First-principles data

B27 titanium monosilicide, structure optimized with r2SCAN, axes chosen so that a > c > b / LAK + Boltzmann transport with a constant mean free path (remark: not checked against measurements) / orbital MR (B ⊥ I, Bλ = 100 T nm, three-axis average): 4.5 % / orbital MR (B ⊥ I, Bλ = 1000 T nm, three-axis average): 130 % / orbital magnetoresistance with field parallel to current (average of three axes, B times mean free path = 100 T nm): 1.9 % / orbital magnetoresistance with field parallel to current (average of three axes, B times mean free path = 1000 T nm): 36 %
BaRu3Sn6 in Cmcm, r2SCAN structure, axes c < a < b / LAK + Boltzmann transport with a constant mean free path (remark: not checked against measurements) / orbital MR (B ⊥ I, Bλ = 100 T nm, three-axis average): 2.6 % / orbital MR (B ⊥ I, Bλ = 1000 T nm, three-axis average): 91 % / orbital magnetoresistance with field parallel to current (average of three axes, B times mean free path = 100 T nm): 0.81 % / orbital magnetoresistance with field parallel to current (average of three axes, B times mean free path = 1000 T nm): 15 %
Ni8Bi8SI in P4, geometry optimized at the r²SCAN level / PBEsol + Boltzmann transport with a constant mean free path (remark: not checked against measurements) / orbital MR (B ⊥ I, Bλ = 100 T nm, three-axis average): 2.4 % / orbital MR (B ⊥ I, Bλ = 1000 T nm, three-axis average): 70 % / orbital magnetoresistance with field parallel to current (average of three axes, B times mean free path = 100 T nm): 1.1 % / orbital magnetoresistance with field parallel to current (average of three axes, B times mean free path = 1000 T nm): 20 %
BaCdGe (barium cadmium germanide) in P6_3/mmc, geometry optimized at the r²SCAN level / r2SCAN + Boltzmann transport with a constant mean free path (remark: not checked against measurements; its Fermi surface is small, so slight doping could change this greatly) / orbital MR (B ⊥ I, Bλ = 100 T nm, three-axis average): 2.9 % / orbital MR (B ⊥ I, Bλ = 1000 T nm, three-axis average): 160 % / orbital magnetoresistance with field parallel to current (average of three axes, B times mean free path = 100 T nm): 0.13 % / orbital magnetoresistance with field parallel to current (average of three axes, B times mean free path = 1000 T nm): 2.5 %
HfRhSn in P-62c, r2SCAN structure / PBEsol + Boltzmann transport with a constant mean free path (remark: not checked against measurements) / orbital MR (B ⊥ I, Bλ = 100 T nm, three-axis average): 1.2 % / orbital MR (B ⊥ I, Bλ = 1000 T nm, three-axis average): 49 % / orbital magnetoresistance with field parallel to current (average of three axes, B times mean free path = 100 T nm): 0.70 % / orbital magnetoresistance with field parallel to current (average of three axes, B times mean free path = 1000 T nm): 29 %
1T-HfTe2 in P-3m1, r2SCAN structure / r2SCAN + spin-orbit coupling + Boltzmann transport with a constant mean free path (remark: not checked against measurements; without dispersion, so weakly bound layers or chains may lie too far apart; it has a gap, or nearly one, in some functional, so may be no metal; the lattice has imaginary phonons at 295 K in one or more functionals) / orbital MR (B ⊥ I, Bλ = 100 T nm, three-axis average): 2.4 % / orbital MR (B ⊥ I, Bλ = 1000 T nm, three-axis average): 110 % / orbital magnetoresistance with field parallel to current (average of three axes, B times mean free path = 100 T nm): 0.75 % / orbital magnetoresistance with field parallel to current (average of three axes, B times mean free path = 1000 T nm): 16 %
La-Pt compound LaPt in Cmcm, crystal structure from r2SCAN, cell edges a, c, b in order of increasing length / r2SCAN + spin-orbit coupling + Boltzmann transport with a constant mean free path (remark: not checked against measurements) / orbital MR (B ⊥ I, Bλ = 100 T nm, three-axis average): 0.93 % / orbital MR (B ⊥ I, Bλ = 1000 T nm, three-axis average): 27 % / orbital magnetoresistance with field parallel to current (average of three axes, B times mean free path = 100 T nm): 0.40 % / orbital magnetoresistance with field parallel to current (average of three axes, B times mean free path = 1000 T nm): 11 %
Nb5Si3 in I4/mcm, r2SCAN structure / LAK + Boltzmann transport with a constant mean free path (remark: not checked against measurements) / orbital MR (B ⊥ I, Bλ = 100 T nm, three-axis average): 3.6 % / orbital MR (B ⊥ I, Bλ = 1000 T nm, three-axis average): 68 % / orbital magnetoresistance with field parallel to current (average of three axes, B times mean free path = 100 T nm): 1.9 % / orbital magnetoresistance with field parallel to current (average of three axes, B times mean free path = 1000 T nm): 28 %
HgPt2Se3 in P-3m1, r2SCAN structure / PBEsol + Boltzmann transport with a constant mean free path (remark: not checked against measurements) / orbital MR (B ⊥ I, Bλ = 100 T nm, three-axis average): 9.1 % / orbital MR (B ⊥ I, Bλ = 1000 T nm, three-axis average): 240 % / orbital magnetoresistance with field parallel to current (average of three axes, B times mean free path = 100 T nm): 3.7 % / orbital magnetoresistance with field parallel to current (average of three axes, B times mean free path = 1000 T nm): 37 %
La2Ni5C3 (lanthanum nickel carbide) in P4/mbm, geometry optimized at the r²SCAN level / HSE06 + Boltzmann transport with a constant mean free path (remark: not checked against measurements) / orbital MR (B ⊥ I, Bλ = 100 T nm, three-axis average): 3.0 % / orbital MR (B ⊥ I, Bλ = 1000 T nm, three-axis average): 79 % / orbital magnetoresistance with field parallel to current (average of three axes, B times mean free path = 100 T nm): 0.85 % / orbital magnetoresistance with field parallel to current (average of three axes, B times mean free path = 1000 T nm): 11 %
Rh-Be compound RhBe in Pm-3m, geometry optimized at the r²SCAN level / r2SCAN + Boltzmann transport with a constant mean free path (remark: not checked against measurements) / orbital MR (B ⊥ I, Bλ = 100 T nm, three-axis average): 0.22 % / orbital MR (B ⊥ I, Bλ = 1000 T nm, three-axis average): 10 % / orbital magnetoresistance with field parallel to current (average of three axes, B times mean free path = 100 T nm): 0.052 % / orbital magnetoresistance with field parallel to current (average of three axes, B times mean free path = 1000 T nm): 1.7 %
A15 V3Sb, geometry optimized at the r²SCAN level / LAK + Boltzmann transport with a constant mean free path (remark: not checked against measurements) / orbital MR (B ⊥ I, Bλ = 100 T nm, three-axis average): 6.4 % / orbital MR (B ⊥ I, Bλ = 1000 T nm, three-axis average): 130 % / orbital magnetoresistance with field parallel to current (average of three axes, B times mean free path = 100 T nm): 2.1 % / orbital magnetoresistance with field parallel to current (average of three axes, B times mean free path = 1000 T nm): 21 %
Ba-Cd-Bi compound Ba2Cd3Bi4 in Cmce, crystal structure from r2SCAN, cell edges a, c, b in order of increasing length / HSE06 + Boltzmann transport with a constant mean free path (remark: not checked against measurements; without dispersion, so weakly bound layers or chains may lie too far apart) / orbital MR (B ⊥ I, Bλ = 100 T nm, three-axis average): 3.9 % / orbital MR (B ⊥ I, Bλ = 1000 T nm, three-axis average): 96 % / orbital magnetoresistance with field parallel to current (average of three axes, B times mean free path = 100 T nm): 2.3 % / orbital magnetoresistance with field parallel to current (average of three axes, B times mean free path = 1000 T nm): 38 %
Ca-Ni-Sn compound Ca7Ni4Sn13 in P4/m, geometry optimized at the r²SCAN level / HSE06 + Boltzmann transport with a constant mean free path (remark: not checked against measurements) / orbital MR (B ⊥ I, Bλ = 100 T nm, three-axis average): 3.9 % / orbital MR (B ⊥ I, Bλ = 1000 T nm, three-axis average): 85 % / orbital magnetoresistance with field parallel to current (average of three axes, B times mean free path = 100 T nm): 1.8 % / orbital magnetoresistance with field parallel to current (average of three axes, B times mean free path = 1000 T nm): 21 %
Pd7Se2 (palladium selenide) in P2_1/c, r²SCAN meta-GGA geometry, axes labelled c, a, b from longest to shortest / LAK + Boltzmann transport with a constant mean free path (remark: not checked against measurements) / orbital MR (B ⊥ I, Bλ = 100 T nm, three-axis average): 3.8 % / orbital MR (B ⊥ I, Bλ = 1000 T nm, three-axis average): 76 % / orbital magnetoresistance with field parallel to current (average of three axes, B times mean free path = 100 T nm): 2.4 % / orbital magnetoresistance with field parallel to current (average of three axes, B times mean free path = 1000 T nm): 40 %
Pd3As in I-4, r2SCAN structure / HSE06 + Boltzmann transport with a constant mean free path (remark: not checked against measurements) / orbital MR (B ⊥ I, Bλ = 100 T nm, three-axis average): 2.7 % / orbital MR (B ⊥ I, Bλ = 1000 T nm, three-axis average): 86 % / orbital magnetoresistance with field parallel to current (average of three axes, B times mean free path = 100 T nm): 1.1 % / orbital magnetoresistance with field parallel to current (average of three axes, B times mean free path = 1000 T nm): 25 %
BaNi2Al9 in P6/mmm, r2SCAN structure / r2SCAN + spin-orbit coupling + Boltzmann transport with a constant mean free path (remark: not checked against measurements) / orbital MR (B ⊥ I, Bλ = 100 T nm, three-axis average): 2.6 % / orbital MR (B ⊥ I, Bλ = 1000 T nm, three-axis average): 55 % / orbital magnetoresistance with field parallel to current (average of three axes, B times mean free path = 100 T nm): 1.3 % / orbital magnetoresistance with field parallel to current (average of three axes, B times mean free path = 1000 T nm): 21 %
B2 ScIr, geometry optimized at the r²SCAN level / PBEsol + Boltzmann transport with a constant mean free path (remark: not checked against measurements) / orbital MR (B ⊥ I, Bλ = 100 T nm, three-axis average): 4.8 % / orbital MR (B ⊥ I, Bλ = 1000 T nm, three-axis average): 100 % / orbital magnetoresistance with field parallel to current (average of three axes, B times mean free path = 100 T nm): 0.38 % / orbital magnetoresistance with field parallel to current (average of three axes, B times mean free path = 1000 T nm): 2.5 %
NbRhP in Pnma, r2SCAN structure, axes b < a < c / PBEsol + Boltzmann transport with a constant mean free path (remark: not checked against measurements) / orbital MR (B ⊥ I, Bλ = 100 T nm, three-axis average): 2.0 % / orbital MR (B ⊥ I, Bλ = 1000 T nm, three-axis average): 55 % / orbital magnetoresistance with field parallel to current (average of three axes, B times mean free path = 100 T nm): 1.4 % / orbital magnetoresistance with field parallel to current (average of three axes, B times mean free path = 1000 T nm): 29 %
V3Ga2N (vanadium gallium nitride) in P4_132, geometry optimized at the r²SCAN level / PBEsol + Boltzmann transport with a constant mean free path (remark: not checked against measurements; a lower, magnetic state may exist) / orbital MR (B ⊥ I, Bλ = 100 T nm, three-axis average): 4.8 % / orbital MR (B ⊥ I, Bλ = 1000 T nm, three-axis average): 110 % / orbital magnetoresistance with field parallel to current (average of three axes, B times mean free path = 100 T nm): 1.8 % / orbital magnetoresistance with field parallel to current (average of three axes, B times mean free path = 1000 T nm): 23 %
ThSi2-type yttrium disilicide, geometry optimized at the r²SCAN level / PBEsol + Boltzmann transport with a constant mean free path (remark: not checked against measurements) / orbital MR (B ⊥ I, Bλ = 100 T nm, three-axis average): 1.9 % / orbital MR (B ⊥ I, Bλ = 1000 T nm, three-axis average): 66 % / orbital magnetoresistance with field parallel to current (average of three axes, B times mean free path = 100 T nm): 1.3 % / orbital magnetoresistance with field parallel to current (average of three axes, B times mean free path = 1000 T nm): 28 %
Ca-Rh-In compound CaRhIn in Pnma, r²SCAN meta-GGA geometry, axes labelled c, a, b from longest to shortest / PBEsol + Boltzmann transport with a constant mean free path (remark: not checked against measurements) / orbital MR (B ⊥ I, Bλ = 100 T nm, three-axis average): 3.1 % / orbital MR (B ⊥ I, Bλ = 1000 T nm, three-axis average): 57 % / orbital magnetoresistance with field parallel to current (average of three axes, B times mean free path = 100 T nm): 1.7 % / orbital magnetoresistance with field parallel to current (average of three axes, B times mean free path = 1000 T nm): 27 %
C15 NaPt2, geometry optimized at the r²SCAN level / r2SCAN + spin-orbit coupling + Boltzmann transport with a constant mean free path (remark: not checked against measurements) / orbital MR (B ⊥ I, Bλ = 100 T nm, three-axis average): 0.91 % / orbital MR (B ⊥ I, Bλ = 1000 T nm, three-axis average): 31 % / orbital magnetoresistance with field parallel to current (average of three axes, B times mean free path = 100 T nm): 0.46 % / orbital magnetoresistance with field parallel to current (average of three axes, B times mean free path = 1000 T nm): 12 %
LiSr2Ge3 (lithium strontium germanide) in Fddd, structure optimized with r2SCAN, axes chosen so that c > b > a / LAK + Boltzmann transport with a constant mean free path (remark: not checked against measurements; its Fermi surface is small, so slight doping could change this greatly) / orbital MR (B ⊥ I, Bλ = 100 T nm, three-axis average): 3.5 % / orbital MR (B ⊥ I, Bλ = 1000 T nm, three-axis average): 130 % / orbital magnetoresistance with field parallel to current (average of three axes, B times mean free path = 100 T nm): 1.4 % / orbital magnetoresistance with field parallel to current (average of three axes, B times mean free path = 1000 T nm): 15 %